Calculated properties

Q: What does ωB97M-V//ωB97X-D3(BJ) give for the dissociation of gas-phase ZrO2⁺ into ZrO⁺ and O (remark: not checked against measurements)?
A: The dissociation energy at 0 K is 4.09 eV.

Task: estimate the ωB97M-V//ωB97X-D3(BJ) result for the gas-phase dissociation B(CH2Ph)Cl2⁺ → BCl2⁺ + CH2Ph (remark: not checked against measurements).
Answer: dissociation energy at 0 K 2.62 eV

Q: What does ωB97M-V//ωB97X-D3(BJ) give for the dissociation of gas-phase BClBr2⁺ into BClBr⁺ and Br (remark: not checked against measurements)?
A: The dissociation energy at 0 K is 0.93 eV.

Q: What does ωB97M-V//ωB97X-D3(BJ) give for the gas-phase fragmentation of WHCl4⁺ to Cl⁺ and neutral WHCl3 (remark: not checked against measurements)?
A: The dissociation energy at 0 K is 7.47 eV.

Q: What does ωB97M-V//ωB97X-D3(BJ) give for the gas-phase dissociation ZnHPh⁺ → ZnH⁺ + Ph (remark: not checked against measurements)?
A: The dissociation energy at 0 K is 2.61 eV.

Task: estimate the ωB97M-V//ωB97X-D3(BJ) result for the gas-phase dissociation tBu⁻ → Me2C=CH2 + H⁻ (parent molecule: tert-butyl radical) (remark: not checked against measurements; the ion is at best metastable).
Answer: dissociation energy at 0 K 0.62 eV

Task: estimate the ωB97M-V//ωB97X-D3(BJ) result for the gas-phase dissociation RuMeCl3⁻ → RuCl3 + CH3⁻ (remark: not checked against measurements; a ground state's spin is unsure).
Answer: dissociation energy at 0 K 5.38 eV

Q: What does ωB97M-V//ωB97X-D3(BJ) give for the gas-phase dissociation CpH⁺ → C5H5⁺ (SMILES [C]1=CCC=C1) + H (parent molecule: cyclopentadiene) (remark: not checked against measurements)?
A: The dissociation energy at 0 K is 4.66 eV.

Task: estimate the ωB97M-V//ωB97X-D3(BJ) result for the gas-phase dissociation IrCp(CO)(py)⁺ → IrCp(CO) + pyridine⁺ (py: pyridine) (remark: not checked against measurements; a ground state's spin is unsure).
Answer: dissociation energy at 0 K 5.09 eV

Q: What does ωB97M-V//ωB97X-D3(BJ) give for the gas-phase dissociation SeH(NEtMe)⁺ → Se(NEtMe)⁺ + H (remark: not checked against measurements; the ion is at best metastable)?
A: The dissociation energy at 0 K is 2.74 eV.

Q: What does ωB97M-V//ωB97X-D3(BJ) give for the gas-phase dissociation ZnMeCl⁺ → ZnCl + CH3⁺ (remark: not checked against measurements)?
A: The dissociation energy at 0 K is 2.62 eV.

Task: estimate the ωB97M-V//ωB97X-D3(BJ) result for the gas-phase dissociation HSCH2CH2SH⁺ → CH2CH2SH⁺ (rearranged) + SH (parent molecule: 1,2-ethanedithiol) (remark: not checked against measurements).
Answer: dissociation energy at 0 K 1.24 eV

Q: What does ωB97M-V//ωB97X-D3(BJ) give for the gas-phase dissociation Ta(NtBu)(NEtMe)3⁺ → Ta(NtBu)(NEtMe)2⁺ (rearranged) + NEtMe (remark: not checked against measurements)?
A: The dissociation energy at 0 K is 2.72 eV.

Q: What does ωB97M-V//ωB97X-D3(BJ) give for the gas-phase dissociation Co(CO)2(NO)(CNMe)⁺ → Co(CO)2(NO) + CNMe⁺ (CNMe: methyl isocyanide) (remark: not checked against measurements; spin-contaminated)?
A: The dissociation energy at 0 K is 6.13 eV.

Task: estimate the ωB97M-V//ωB97X-D3(BJ) result for rearranged BH3(CO)⁺ → BH2(CO) + H⁺ (gas phase) (remark: not checked against measurements).
Answer: dissociation energy at 0 K 6.20 eV

Task: estimate the ωB97M-V//ωB97X-D3(BJ) result for the gas-phase dissociation Sb(SH)⁺ → Sb + SH⁺ (remark: not checked against measurements).
Answer: dissociation energy at 0 K 4.92 eV

Task: estimate the ωB97M-V//ωB97X-D3(BJ) result for the gas-phase dissociation Si(CH2SiMe3)F3⁺ → Si(CH2SiMe3)F2⁺ (rearranged) + F (remark: not checked against measurements).
Answer: dissociation energy at 0 K 2.81 eV

Task: estimate the ωB97M-V//ωB97X-D3(BJ) result for the gas-phase dissociation GeCl2(NEt2)⁺ → GeCl(NEt2) + Cl⁺ (remark: not checked against measurements; the ion is at best metastable).
Answer: dissociation energy at 0 K 7.72 eV

Task: estimate the ωB97M-V//ωB97X-D3(BJ) result for the gas-phase dissociation SiMe3⁺ → SiMe2 + CH3⁺ (remark: not checked against measurements).
Answer: dissociation energy at 0 K 6.26 eV

Task: estimate the ωB97M-V//ωB97X-D3(BJ) result for the gas-phase dissociation SiI(OMe)⁺ → Si(OMe) + I⁺ (remark: not checked against measurements).
Answer: dissociation energy at 0 K 4.74 eV

Q: What does ωB97M-V//ωB97X-D3(BJ) give for the gas-phase dissociation Mo(OAc)3⁺ → Mo(OAc)2 + OAc⁺ (rearranged) (remark: not checked against measurements)?
A: The dissociation energy at 0 K is 4.64 eV.

Task: estimate the ωB97M-V//ωB97X-D3(BJ) result for the gas-phase dissociation CCl2I2⁻ → CCl2I + I⁻ (remark: not checked against measurements).
Answer: dissociation energy at 0 K 0.42 eV

Q: What does ωB97M-V//ωB97X-D3(BJ) give for bond cleavage in isolated GeCl3(NH2)⁻ giving GeCl3 + NH2⁻ (remark: not checked against measurements)?
A: The dissociation energy at 0 K is 4.34 eV.

Task: estimate the ωB97M-V//ωB97X-D3(BJ) result for the gas-phase dissociation C2N2⁻ → CN⁻ + CN (parent molecule: cyanogen) (remark: not checked against measurements).
Answer: dissociation energy at 0 K 2.56 eV

Task: estimate the ωB97M-V//ωB97X-D3(BJ) result for the gas-phase dissociation HfCp2(OH)2⁻ → HfCp(OH)2⁻ + Cp (remark: not checked against measurements; more diffuse functions might bind the anion more; the ion is at best metastable).
Answer: dissociation energy at 0 K 3.16 eV

Task: estimate the ωB97M-V//ωB97X-D3(BJ) result for the breakup of the free negative ion SnH3(CF3)⁻ into SnH2(CF3) and H⁻ fragments (remark: not checked against measurements).
Answer: dissociation energy at 0 K 2.70 eV

Q: What does ωB97M-V//ωB97X-D3(BJ) give for the dissociation of GeCl3(OH)⁺ into GeCl3⁺ and OH in the gas phase (remark: not checked against measurements)?
A: The dissociation energy at 0 K is 1.38 eV.

Q: What does ωB97M-V//ωB97X-D3(BJ) give for the gas-phase dissociation CH2=C=O⁻ → CO + CH2⁻ (parent molecule: ketene) (remark: not checked against measurements; the ion is at best metastable)?
A: The dissociation energy at 0 K is 2.41 eV.

Q: What does ωB97M-V//ωB97X-D3(BJ) give for the gas-phase dissociation Zn(NMe2)2⁺ → Zn(NMe2)⁺ + NMe2 (remark: not checked against measurements)?
A: The dissociation energy at 0 K is 2.83 eV.

Task: estimate the ωB97M-V//ωB97X-D3(BJ) result for the gas-phase dissociation InH3(py)⁺ (in loosely held pieces) → InH2(py)⁺ + H (py: pyridine) (remark: not checked against measurements).
Answer: dissociation energy at 0 K 0.91 eV

Task: estimate the ωB97M-V//ωB97X-D3(BJ) result for the breakup of the free negative ion ZrH2F⁻ into ZrHF and H⁻ fragments (remark: not checked against measurements; a ground state's spin is unsure).
Answer: dissociation energy at 0 K 3.17 eV

Q: What does ωB97M-V//ωB97X-D3(BJ) give for the breakup of the free negative ion MoCl4I⁻ into MoCl4 and I⁻ fragments (remark: not checked against measurements)?
A: The dissociation energy at 0 K is 1.84 eV.